tetragonal GaOF (space group P4$_{1}$2$_{1}$2)
functional: r2SCAN
density: 5.20 g/cm³
formation energy with respect to competing phases: 14 meV per atom
atomization energy per atom: 4.62 eV/atom

tetragonal RbMnCrF$_{6}$ (space group P4$_{2}$/mmc)
functional: PBE
density: 3.72 g/cm³
formation energy with respect to competing phases: 16 meV per atom
atomization energy per atom: 4.35 eV/atom
observed: RbMnCrF6 (cubic, Fd-3m): density 3.76 g/cm³ (pycnometry)

UPtGe (space group Imm2)
functional: r2SCAN
density: 13.96 g/cm³
formation energy with respect to competing phases: -102 meV per atom
atomization energy per atom: 5.88 eV/atom
density of states at the Fermi level: 0.47 per eV per atom

cubic CaZn$_{3}$Mn$_{4}$O$_{12}$ (space group Im-3)
functional: PBE
density: 5.51 g/cm³
formation energy with respect to competing phases: 88 meV per atom
atomization energy per atom: 4.62 eV/atom

monoclinic SrCu$_{2}$ZnOSe$_{2}$ (space group C2), NM calculation
functional: r2SCAN
density: 6.11 g/cm³
atomization energy per atom: 3.85 eV/atom

cubic MgNi$_{5}$ (space group F-43m)
functional: r2SCAN
density: 7.39 g/cm³
formation energy with respect to competing phases: 121 meV per atom
atomization energy per atom: 4.12 eV/atom
density of states at the Fermi level: 1.14 per eV per atom

hexagonal V$_{2}$CN (space group P6$_{3}$/mmc)
functional: r2SCAN
density: 6.01 g/cm³
atomization energy per atom: 6.35 eV/atom
density of states at the Fermi level: 0.46 per eV per atom

cubic KCo$_{2}$F$_{6}$ (space group F-43m)
functional: r2SCAN+U
density: 3.67 g/cm³